First-principles data

pristine Al(111), ordered monolayer of the alkyne C8H6 (R-C≡CH → RCC* + ½ H2, R = phenyl), Γ = 4.15 molecules nm⁻², 2/cell by optB88-vdW on rev-vdW-DF2 geometries (remark: not checked against measurements; noisy by about 0.05 eV) -> work function of the uncoated surface 4.21 eV
pristine Ta-terminated θ-TaN (0001) surface, ordered monolayer of the thiol C12H26S (R-SH → RS* + ½ H2, R = dodecyl), Γ = 3.84 molecules nm⁻², 2/cell by optB88-vdW on rev-vdW-DF2 geometries (remark: not checked against measurements; noisy by about 0.05 eV) -> work function of the uncoated surface 5.26 eV
pristine Ru(0001), ordered monolayer of the alcohol C10H5F17O (R-OH → RO* + ½ H2, R = 1H,1H,2H,2H-perfluorodecyl), Γ = 3.17 molecules nm⁻², 2/cell by optB88-vdW on rev-vdW-DF2 geometries (remark: not checked against measurements; noisy by about 0.05 eV) -> work function of the uncoated surface 5.32 eV
bare WC(0001), ending in W, ordered monolayer of the phosphonic acid C18H39O3P (R-PO(OH)2 → RPO3H* + ½ H2, R = octadecyl), Γ = 3.42 molecules nm⁻², 1/cell by optB88-vdW on rev-vdW-DF2 geometries (remark: not checked against measurements; noisy by about 0.05 eV) -> work function of the uncoated surface 5.07 eV
pristine Ir(111), ordered monolayer of the carboxylic acid C7HF5O2 (R-COOH → RCOO* + ½ H2, R = pentafluorophenyl), Γ = 3.93 molecules nm⁻², 2/cell by r²SCAN+rVV10 on rev-vdW-DF2 geometries (remark: not checked against measurements) -> work function of the uncoated surface 5.64 eV
pristine Au(111), ordered monolayer of the amine C12H27N (R-NH2 → RNH2*, R = dodecyl), Γ = 5.49 molecules nm⁻², 2/cell by r²SCAN+rVV10 on rev-vdW-DF2 geometries (remark: not checked against measurements; without the herringbone reconstruction) -> work function of the uncoated surface 5.28 eV
pristine Ta(110), ordered monolayer of the carboxylic acid C7H6O2 (R-COOH → RCOO* + ½ H2, R = phenyl), Γ = 3.72 molecules nm⁻², 2/cell by optB88-vdW on rev-vdW-DF2 geometries (remark: not checked against measurements; noisy by about 0.05 eV) -> work function of the uncoated surface 4.99 eV
pristine Ni(111), ordered monolayer of the amine C18H39N (R-NH2 → RNH2*, R = octadecyl), Γ = 5.5 molecules nm⁻², 2/cell by optB88-vdW on rev-vdW-DF2 geometries (remark: not checked against measurements; noisy by about 0.05 eV) -> work function of the uncoated surface 5.39 eV